Crystal  Symmetry  System  Theory  Remark  Result
beta-MoSi2  P6222  interstitial Ag, with the pure elements as reservoirs  rev-vdW-DF2 with HSE06 band edges  an unsure finite-size correction; a lower state may be missing; not checked against measurements  defect formation energy with EF halfway between the VBM and CBM 7.47 eV; ground-state defect charge for EF − EV = Eg/2 1 e
4H-SiC  -  Cu_Si, Wyckoff position 2b, coordinated by 4 C at an average distance of 1.89 Å, chemical potentials referenced to the elemental phases (Δμi = 0)  hybrid DFT (HSE06)  not checked against measurements  defect formation energy with EF halfway between the VBM and CBM 5.48 eV; ground-state defect charge for EF − EV = Eg/2 -1 e; defect formation energy at the valence band maximum (q = +1) 5.63 eV; defect formation energy at the valence band maximum (q = 0) 5.77 eV; defect formation energy at the valence band maximum (q = -1) 7.05 eV; defect formation energy at the valence band maximum (q = -2) 8.91 eV
ZnInGaO₄  R3m, No. 160  Ti_In, chemical potentials referenced to the elemental phases  hybrid DFT (HSE06)  a hybrid suits this metal reservoir poorly; not checked against measurements  defect formation energy with EF halfway between the VBM and CBM -4.88 eV; ground-state defect charge for EF − EV = Eg/2 1 e; defect formation energy at the valence band maximum (q = +1) -6.40 eV
Pb2ZrTiO6  R3m  Al on Ti's site, with the pure elements as reservoirs  hybrid DFT (HSE06)  a lower state may be missing; a hybrid suits this metal reservoir poorly; not checked against measurements  defect formation energy with EF halfway between the VBM and CBM 1.61 eV; ground-state defect charge for EF − EV = Eg/2 -1 e; defect formation energy at the valence band maximum (q = +1) 3.13 eV; defect formation energy at the valence band maximum (q = -1) 3.58 eV
anatase TiO2  I41/amd  Bi on Ti's site, with the pure elements as reservoirs  rev-vdW-DF2 with HSE06 band edges  not checked against measurements  defect formation energy with EF halfway between the VBM and CBM 7.46 eV; ground-state defect charge for EF − EV = Eg/2 1 e
rhombohedral Sb2Te3  R-3m  interstitial Na, with the pure elements as reservoirs  rev-vdW-DF2 with HSE06 band edges  an unsure finite-size correction; a lower state may be missing; not checked against measurements  defect formation energy with EF halfway between the VBM and CBM -0.61 eV; ground-state defect charge for EF − EV = Eg/2 1 e
ZrSiO4  I41/amd  interstitial K, with the pure elements as reservoirs  r2SCAN with HSE06 band edges  a lower state may be missing; not checked against measurements  defect formation energy with EF halfway between the VBM and CBM 4.45 eV; ground-state defect charge for EF − EV = Eg/2 1 e
ordered Hf₀.₅Zr₀.₅O₂  P1̄, No. 2  Pb_Hf, ordered alloy, elemental reference states for all atomic chemical potentials  rev-vdW-DF2 with HSE06 band edges  not checked against measurements  defect formation energy with EF halfway between the VBM and CBM 8.64 eV; ground-state defect charge for EF − EV = Eg/2 0.00 e
Zn2SnO4  P4122  Pb on Zn's site, on the 4c site with 4 O neighbours at a mean 1.99 Å, with the pure elements as reservoirs  rev-vdW-DF2 with HSE06 band edges  not checked against measurements  defect formation energy with EF halfway between the VBM and CBM 1.60 eV; ground-state defect charge for EF − EV = Eg/2 1 e
ordered In₀.₇₅Al₀.₂₅As  P4̄3m, No. 215  Ti_In, ordered alloy, elemental reference states for all atomic chemical potentials  hybrid DFT (HSE06)  a hybrid suits this metal reservoir poorly; not checked against measurements  defect formation energy with EF halfway between the VBM and CBM -0.18 eV; ground-state defect charge for EF − EV = Eg/2 0.00 e; defect formation energy at the valence band maximum (q = +1) -0.56 eV; defect formation energy at the valence band maximum (q = 0) -0.18 eV
2H-MoTe₂  P6₃/mmc, No. 194  Nb_Mo, chemical potentials referenced to the elemental phases  rev-vdW-DF2 with HSE06 band edges  not checked against measurements  defect formation energy with EF halfway between the VBM and CBM -0.80 eV; ground-state defect charge for EF − EV = Eg/2 -1 e
Ta₃N₅  Cmcm, No. 63  Bᵢ, chemical potentials referenced to the elemental phases  hybrid DFT (HSE06)  a lower state may be missing; not checked against measurements  defect formation energy with EF halfway between the VBM and CBM -1.96 eV; ground-state defect charge for EF − EV = Eg/2 3 e; defect formation energy at the valence band maximum (q = +3) -5.37 eV
ceria (CeO₂)  -  F_O, chemical potentials referenced to the elemental phases  r2SCAN with HSE06 band edges  not checked against measurements  defect formation energy with EF halfway between the VBM and CBM -2.17 eV; ground-state defect charge for EF − EV = Eg/2 1 e
cubic Dy₂O₃  -  Fᵢ, chemical potentials referenced to the elemental phases  hybrid DFT (HSE06)  a lower state may be missing; the guest's 4f shell is frozen; not checked against measurements  defect formation energy with EF halfway between the VBM and CBM -3.25 eV; ground-state defect charge for EF − EV = Eg/2 -1 e; defect formation energy at the valence band maximum (q = 0) -1.02 eV; defect formation energy at the valence band maximum (q = -1) -0.52 eV
cubic BN  -  Y_B, chemical potentials referenced to the elemental phases  r2SCAN with HSE06 band edges  not converged with the cell's size; not checked against measurements  defect formation energy with EF halfway between the VBM and CBM 9.84 eV; ground-state defect charge for EF − EV = Eg/2 0.00 e
ordered GeSe₀.₇₅S₀.₂₅  P1̄, No. 2  Cu_Ge, ordered alloy, Wyckoff site 2i with 1 S and 2 Se neighbors at an average distance of 2.53 Å, chemical potentials of the pure elements  r2SCAN+rVV10 with HSE06 band edges  not checked against measurements  defect formation energy with EF halfway between the VBM and CBM 0.14 eV; ground-state defect charge for EF − EV = Eg/2 -1 e
zinc-blende InAs  F-43m  interstitial N, with the pure elements as reservoirs  hybrid DFT (HSE06)  a lower state may be missing; not checked against measurements  defect formation energy with EF halfway between the VBM and CBM 3.28 eV; ground-state defect charge for EF − EV = Eg/2 1 e; defect formation energy at the valence band maximum (q = +1) 3.07 eV; defect formation energy at the valence band maximum (q = 0) 3.34 eV
alpha-As₂Te₃  C2/m, No. 12  Ge_As, Wyckoff position 4i, 6-fold coordinated by Te at 2.87 Å on average, Δμi = 0 for all elements (elemental references)  r2SCAN+rVV10 with HSE06 band edges  not checked against measurements  defect formation energy with EF halfway between the VBM and CBM 0.07 eV; ground-state defect charge for EF − EV = Eg/2 -1 e
B-Nb2O5  C2/c  In on Nb's site, with the pure elements as reservoirs  hybrid DFT (HSE06)  a hybrid suits this metal reservoir poorly; not checked against measurements  defect formation energy with EF halfway between the VBM and CBM 6.26 eV; ground-state defect charge for EF − EV = Eg/2 -2 e; defect formation energy at the valence band maximum (q = 0) 8.32 eV; defect formation energy at the valence band maximum (q = -1) 9.19 eV; defect formation energy at the valence band maximum (q = -2) 10.44 eV
ordered Ge₀.₂₅Si₀.₇₅  P4̄m2, No. 115  Kᵢ, ordered alloy, elemental reference states for all atomic chemical potentials  hybrid DFT (HSE06)  a lower state may be missing; not checked against measurements  defect formation energy with EF halfway between the VBM and CBM 3.96 eV; ground-state defect charge for EF − EV = Eg/2 1 e; defect formation energy at the valence band maximum (q = +1) 3.50 eV
β-Ga2O3  C2/m  Gd on Ga's site, on the 4i site with 6 O neighbours at a mean 2.00 Å, with the pure elements as reservoirs  hybrid DFT (HSE06)  the guest's 4f shell is frozen; not checked against measurements  defect formation energy with EF halfway between the VBM and CBM -2.85 eV; ground-state defect charge for EF − EV = Eg/2 0.00 e; defect formation energy at the valence band maximum (q = 0) -2.85 eV
GaP  -  N_P, chemical potentials referenced to the elemental phases  rev-vdW-DF2 with HSE06 band edges  not checked against measurements  defect formation energy with EF halfway between the VBM and CBM 0.81 eV; ground-state defect charge for EF − EV = Eg/2 0.00 e
As2Se3  C2/m  W on As's site, on the 4i site with 6 Se neighbours at a mean 2.68 Å, with the pure elements as reservoirs  hybrid DFT (HSE06)  a hybrid suits this metal reservoir poorly; not checked against measurements  defect formation energy with EF halfway between the VBM and CBM -0.17 eV; ground-state defect charge for EF − EV = Eg/2 1 e; defect formation energy at the valence band maximum (q = +3) -1.39 eV; defect formation energy at the valence band maximum (q = +1) -0.68 eV; defect formation energy at the valence band maximum (q = -1) 0.93 eV; defect formation energy at the valence band maximum (q = -4) 3.84 eV
CaF2  Fm-3m  Hf on Ca's site, with the pure elements as reservoirs  hybrid DFT (HSE06)  a hybrid suits this metal reservoir poorly; not checked against measurements  defect formation energy with EF halfway between the VBM and CBM -0.44 eV; ground-state defect charge for EF − EV = Eg/2 2 e; defect formation energy at the valence band maximum (q = +2) -9.88 eV; defect formation energy at the valence band maximum (q = +1) -2.90 eV; defect formation energy at the valence band maximum (q = 0) 5.46 eV; defect formation energy at the valence band maximum (q = -1) 13.82 eV
2H-WSe2  P63/mmc  K on W's site, with the pure elements as reservoirs  hybrid DFT (HSE06)  a hybrid suits this metal reservoir poorly; not checked against measurements  defect formation energy with EF halfway between the VBM and CBM 5.92 eV; ground-state defect charge for EF − EV = Eg/2 -1 e; defect formation energy at the valence band maximum (q = -1) 6.68 eV; defect formation energy at the valence band maximum (q = -2) 7.55 eV
cubic SrTiO₃  -  Sn_Sr, chemical potentials referenced to the elemental phases  r2SCAN with HSE06 band edges  not checked against measurements  defect formation energy with EF halfway between the VBM and CBM 4.38 eV; ground-state defect charge for EF − EV = Eg/2 2 e
YAG (Y3Al5O12)  Ia-3d  W on Al's site, on the 16a site with 6 O neighbours at a mean 1.92 Å, with the pure elements as reservoirs  hybrid DFT (HSE06)  a hybrid suits this metal reservoir poorly; not checked against measurements  defect formation energy with EF halfway between the VBM and CBM 4.20 eV; ground-state defect charge for EF − EV = Eg/2 2 e; defect formation energy at the valence band maximum (q = +3) -4.57 eV; defect formation energy at the valence band maximum (q = +2) -2.09 eV; defect formation energy at the valence band maximum (q = +1) 1.30 eV; defect formation energy at the valence band maximum (q = 0) 5.66 eV
ordered InAs₀.₂₅P₀.₇₅  P4̄3m, No. 215  Wᵢ, ordered alloy, elemental reference states for all atomic chemical potentials  rev-vdW-DF2 with HSE06 band edges  a lower state may be missing; not checked against measurements  defect formation energy with EF halfway between the VBM and CBM 4.86 eV; ground-state defect charge for EF − EV = Eg/2 2 e
rhombohedral BaTiO₃  R3m, No. 160  Al_Ti, chemical potentials referenced to the elemental phases  r2SCAN with HSE06 band edges  not checked against measurements  defect formation energy with EF halfway between the VBM and CBM 2.44 eV; ground-state defect charge for EF − EV = Eg/2 -1 e
α-Al2O3  R-3c  interstitial Ni, with the pure elements as reservoirs  r2SCAN with HSE06 band edges  a lower state may be missing; not checked against measurements  defect formation energy with EF halfway between the VBM and CBM 5.25 eV; ground-state defect charge for EF − EV = Eg/2 2 e
hexagonal La₂O₃  -  Na_La, chemical potentials referenced to the elemental phases  hybrid DFT (HSE06)  a hybrid suits this metal reservoir poorly; not checked against measurements  defect formation energy with EF halfway between the VBM and CBM 5.27 eV; ground-state defect charge for EF − EV = Eg/2 -2 e; defect formation energy at the valence band maximum (q = 0) 7.78 eV; defect formation energy at the valence band maximum (q = -2) 10.54 eV
zinc-blende GaAs  F-43m  Bi on As's site, with the pure elements as reservoirs  hybrid DFT (HSE06)  not checked against measurements  defect formation energy with EF halfway between the VBM and CBM 1.34 eV; ground-state defect charge for EF − EV = Eg/2 0.00 e; defect formation energy at the valence band maximum (q = 0) 1.34 eV